Computed values

According to rev-vdW-DF2, the reaction Mo((CH3)3CN)2(C2H5)Cl* + H* → Mo((CH3)3CN)2Cl* + C2H6* on Mo(110) (remark: this method puts whole depositions too far uphill; a bond is so stretched that an adsorbate may be little more than its pieces) has a reaction energy (each species adsorbed separately) of 0.29 eV. According to rev-vdW-DF2//r2SCAN+rVV10, the reaction TiCl3* → TiCl2* + Cl* (further dissociation; following TiCl4 → TiCl3* + Cl*; the grafted Ti is bonded to three Ru of the surface) on bare Ru(0001) (1.01 nm² cell) (remark: not checked against measurements) has a reaction energy of -0.42 eV and a reaction energy (to the product, at the best site found) of -0.52 eV.